crystal, space group, system, method, remark, result
gas-phase reaction Pb(OiPr)2 → Pb(OH)(OiPr) + propene, -, -, ωB97M(2)//PBE0-D3(BJ), not checked against measurements, enthalpy change of the reaction at 298 K 62.3 kJ mol⁻¹
Ga replacing B next to a vacant N site in a free-standing h-BN monolayer, -, -, DFT-HSE06, not checked against measurements, "formation energy when neutral (from solid Ga, α-B and N2 gas) 8.45 eV"
an extra La atom in organosilicate glass (SiCOH) with one methyl group to three Si, -, "charge +1, mean over cells' lowest sites", DFT-r2SCAN, the glass is a bond-switching model, net Bader charge of La 2.18 e; total spin moment M_tot 0 Bohr magnetons
amorphous In-Ga-O with In:Ga = 2:1, -, "In atom (bonded to 5 O; to 6 O without the defect; 3.40 Å from the defect) at an O vacancy holding one H (charge -1; as H on metal; the missing O was bonded to 2 In and 1 Ga; nearest metals In at 1.4 Å, In at 1.9 Å, Ga at 2.2 Å, In at 3.4 Å and In at 3.4 Å)", DFT-r2SCAN, "not checked against measurements; a learned potential made the glass; metals trap two of the electrons, and in HSE06 such forms are almost never as stable as charge +1; without the cell's charged background, about 0.2 eV higher per unit of positive charge; with the core hole its sign may differ", "In 1s binding energy shift in the initial-state approximation, relative to the In mean in the pristine film -0.08 eV; In 1s binding energy shift without final-state effects, relative to the same atom in the absence of the defect -0.10 eV"
HF adsorbed on AlN(0001) with OH on 3/4 of the top Al atoms and H2O on the remaining 1/4, -, "coverage 1.00 per nm², intact", r2SCAN+rVV10, "not checked against measurements; the slab has an unscreened polarization field; the surface is metastable, as it has a lower form; at best metastable, as a reacted form is lower in r2SCAN+rVV10", E_ads (negative for stable adsorption) -0.94 eV
Ba3Cd2Sb4, C2/m, "r2SCAN structure, axes b < c < a", HSE06 + Boltzmann transport with a constant mean free path, "not checked against measurements; without dispersion, so weakly bound layers or chains may lie too far apart; its Fermi surface is small, so slight doping could change this greatly; this method found a gap on its coarse mesh, which may be false", "Δρ_⊥/ρ_0 (orbital, averaged over three axes, Bλ = 100 T·nm) 8.5 %; Δρ_⊥/ρ_0 (orbital, averaged over three axes, Bλ = 1000 T·nm) 210 %; ordinary (orbital) longitudinal magnetoresistance averaged over three axes at a field–mean-free-path product of 100 T nm 4.8 %; ordinary (orbital) longitudinal magnetoresistance averaged over three axes at a field–mean-free-path product of 1000 T nm 48 %"
the Σ3 (110) twist grain boundary in bcc V, -, -, r2SCAN + Landauer transport, "this method missed its lab check; may be that of a magnetically ordered state, which other functionals don't give; its magnetic state is unsure; may not be converged", "spin-up specific resistance 3.98 fΩ m²; specific resistance, ↓ spin channel only 4.00 fΩ m²"
SiCl3CH3/Mo(110), -, -, detailed balance with unit sticking on r2SCAN+rVV10//rev-vdW-DF2, the same calculation in rev-vdW-DF2 missed its lab check on binding energies, log10 k_des (s⁻¹) at 200 °C 8.2; log10 k_des (s⁻¹) at 300 °C 9.5; log10 k_des (s⁻¹) at 400 °C 10.4
clean NiAl(110), -, "surface Al atom (bonded to 6 Ni and 3 Al, and to Cl and W of the adsorbate; 0.1 Å above the adsorbate-free surface's top heavy atom) beside reacted WCl6 (split into Cl4W (on Al and Ni) and 2 × Cl (on Al and Ni)), coverage 1.08 per nm²", PBEsol ΔSCF on r2SCAN+rVV10 geometries, "its lab check passed, but had no case like this; other products may be lower", Al 2p3/2 CLS relative to the substrate component 0.48 eV
Sn–O bond cleavage in Sn(OH)3-OSn(OH)3 (a cluster model of SnO2) by OH⁻ in aqueous solution, -, "6 further explicit waters, etchant at 1 mol/L, hydrolysis", r2SCAN-D4/SMD//B3LYP-D4, "this method missed its lab check; includes the metal's uptake of water; the metal may hold too few waters; forms with a further bridge, which can be much lower, were left out", Gibbs energy change ΔG for forming the prereaction complex from the separated reactants at 25 °C -172.4 kJ mol⁻¹; ΔG of the product complex vs. separated reactants (25 °C) -136.3 kJ mol⁻¹
Si etch reaction in which HF2⁻(aq) accompanied by NH4⁺(aq) cleaves the Si-Si bond of the model cluster Si(SiH3)F2-SiH3, -, "3 further explicit waters, etchant at 1 mol/L, its parts already together, associative path", PBE0-D3(BJ)/SMD//B3LYP-D4, "this method missed its lab check; the change with temperature is unreliable; rough, as its top isn't a saddle; B3LYP-D4 and ωB97M-V disagree, so the saddle may be misplaced", log10(k_Eyring/s⁻¹) per bond at 80 °C with 1 mol/L pre-associated etchant 1.0
CO* → C* + O* on CO-precovered Rh(111) (9.9 CO/nm²), -, 1.01 nm² cell, rev-vdW-DF2, not checked against measurements, ΔE_rxn (species adsorbed separately) 1.74 eV
reaction SiF* → F* + Si* on Mo/Si-terminated tetragonal MoSi2(110), -, -, rev-vdW-DF2, this method missed its lab check, "forward barrier E_a,fwd, referenced to the adsorbed reactant 0.73 eV"
amorphous TiO2 with 4.1 OH per nm², -, "reaction O-H* + MoO2Br2 → O-MoOBr2(OH)*, 1.46 nm² cell", r2SCAN+rVV10, not checked against measurements; one patch of a glass that a learned potential made, reaction energy from the separated reactants to the adsorbed products -1.22 eV
gaseous ReOCl3, -, name: trichlorooxorhenium, ωB97M-V without VV10//ωB97X-D3(BJ), -, μ_tot 0.06 D
gas-phase reaction PEt3 → PEt2 + Et, -, -, ωB97M-V//PBE0-D3(BJ), -, "bond dissociation enthalpy at 298 K 300.2 kJ mol⁻¹; reaction Gibbs energy, Δ_rG, at T = 298 K and p = 1 bar 241 kJ mol⁻¹; reaction Gibbs energy, Δ_rG, at T = 500 K and p = 1 bar 201 kJ mol⁻¹; reaction Gibbs energy, Δ_rG, at T = 700 K and p = 1 bar 161 kJ mol⁻¹"
"unsaturated bond on a Ge atom bonded to three other Ge atoms, close to the interface of GeO2 on Ge(001), model 2", -, 2.3 Å into the Ge from interface 1, DFT-HSE06, one site in one model; one charge is only metastable; this method failed its lab check on Si and SiC, "vertical charge transition level above the Ge VBM (charge 0 → -1) 0.53 eV; reorganization energy in the final charge state, q = 0 → -1 0.54 eV; mass-weighted distortion ΔQ (0/-1) 5.7 amu^½ Å"
ReBe2, P63/mmc, -, LAK, not checked against measurements, Fermi surface area (both spin channels included) 32.2 Å⁻²; mean Fermi velocity v_F 6.70 ×10⁵ m/s; N(E_F) 0.318 states/(eV atom)
bixbyite In2O3, Ia-3, "nearest-neighbor O_i–O_i pair, charge 0, atom: In with 7 O at 2.16 to 2.22 Å, 2.2 Å from the defect", DFT-r2SCAN, -, In Bader charge q (ground state) 1.98 e; change in In Bader charge relative to the perfect crystal 0.05 e
CaSi2, R-3m, "off-center Cl on Si's site, the 6c Si site whose nearest neighbor is Si at 2.43 Å", DFT-r2SCAN, not checked against measurements; it's magnetic in only some functionals; its electronic state is unsure, "E_f − E_f,min for Cl sites, Ca-rich limit bounded by zero native defect formation energy 0.41 eV; E_f − E_f,min for Cl sites, Si-rich limit bounded by zero native defect formation energy 1.84 eV; E_f − E_f,min for Cl sites at mid-range chemical potentials 0.41 eV"
"H/Si(111) (1 ML, on-top sites)", -, "ordered monolayer of the alkyne C12H5F17 (Si-H* + R-C≡CH → Si-CH=CHR*, R = 1H,1H,2H,2H-perfluorodecyl), 3.13 molecules per nm², 2 per cell", rev-vdW-DF2, this kind of calculation missed its lab check, "monolayer thickness (top atom of the uncoated surface to top atom of the molecules, excluding H) 14.0 Å"
the gas-phase dissociative electron attachment e⁻ + HfHCl2 → HfHCl + Cl⁻, -, -, PBE0-D3(BJ)//ωB97X-D3(BJ), not checked against measurements, thermochemical threshold E_th(0 K) 1.88 eV
gaseous GeF2Cl, -, name: chlorodifluorogermyl radical, PBE0-D3(BJ)//ωB97X-D3(BJ), not checked against measurements, ionization energy without geometry relaxation 10.71 eV; adiabatic ionization energy 9.45 eV; vertical electron affinity (VEA) 2.85 eV; electron affinity (adiabatic) 3.70 eV; VDE of the anion 4.34 eV
gas-phase dissociative electron attachment e⁻ + HfCpH3 → HfH3 + Cp⁻, -, -, CCSD(T)//ωB97X-D3(BJ), not checked against measurements, thermochemical threshold E_th(0 K) 3.21 eV
Cu substituting for one Ru atom at a depth of 4.2 Å in Ru(0001), -, -, rev-vdW-DF2, this method missed its lab check on pure metals, reaction energy ΔE for host + Cu(s) → Cu-substituted host + Ru(s) 0.83 eV
"disordered RuO2 layer on Ru(0001), with 3.8 OH per nm² (a model of ruthenium's native oxide)", -, "reaction Ru(EtCp)2 → C14H17Ru* + H* (by C-H scission, on the surface's metal atoms; Ru(EtCp)2 = bis(ethylcyclopentadienyl)ruthenium) at a full inhibitor layer of (dimethylamino)trimethylsilane (bound by SiMe3(NMe2) + H* → SiC3H9* + C2H7N; 2.5 per nm²), less one molecule per cell,, 1.57 nm² cell", rev-vdW-DF2//r2SCAN+rVV10, not checked against measurements; its electronic state is in doubt; one patch of a glass that a learned potential made; other bonds change too, reaction energy from the separated reactants to the adsorbed products -0.08 eV
beta-Ga2O3, C2/m, "nearest-neighbor S_O–Vac_O pair, charge +2, on the O site with 4 Ga at 1.87 to 2.07 Å and the O site with 3 Ga at 1.84 to 1.94 Å, atom: Ga with 4 O at 1.84 to 2.16 Å and 1 S at 2.23 Å, 2.2 Å from the defect", r2SCAN ΔSCF, "such values missed their lab check, which had only other elements", gallium 2p core-electron binding energy minus its value at the same site in the defect-free lattice 0.94 eV; Ga 2p core-level shift with respect to the site-averaged pristine bulk value 0.89 eV; Ga 2p initial-state CLS vs. the equivalent site in defect-free bulk 1.23 eV; final-state relaxation contribution to the Ga 2p BE shift from the perfect-lattice value at the same site -0.29 eV
ligand redistribution SiBr4(g) + AlH3(g) → SiHBr3(g) + AlH2Br(g), -, -, PBE0-D3(BJ)//ωB97X-D3(BJ), not checked against measurements, singlet TS enthalpy at 298 K with respect to the isolated reactants (step 2 of 2) -10.9 kJ mol⁻¹
CH3F(ads) on β-Mo2N(001) (Mo/N-term.), -, -, rev-vdW-DF2, -, "d(F_ads–Mo_surf), shortest 2.35 Å; longest C–H bond in the adsorbed species 1.10 Å; C–F bond distance in the adsorbate 1.43 Å"
AlRu, Pm-3m, "under a constant hydrostatic pressure of 4 GPa, in tension along [111], other stresses relaxed, stress and strain counted from the hydrostatic state", DFT-r2SCAN, "run without spin, though a magnetic state lies lower at the highest stress", smallest Christoffel matrix eigenvalue ρv² over all directions at 10% tensile strain 60.1 GPa; smallest Christoffel matrix eigenvalue ρv² over all directions at 12.5% tensile strain 43.7 GPa
amorphous In-Sn oxide (In:Sn = 9:1), -, -, DFT-r2SCAN, a learned potential made the glass; not checked against measurements, proportion of Sn atoms with CN = 5 14 %; proportion of Sn atoms with CN = 6 86 %
the gas-phase dissociative ionization e⁻ + VO2(OH) → VO(OH)⁺ + O + 2 e⁻, -, -, B2GP-PLYP-D3(BJ)//ωB97X-D3(BJ), not checked against measurements, thermochemical threshold E_th(0 K) 14.13 eV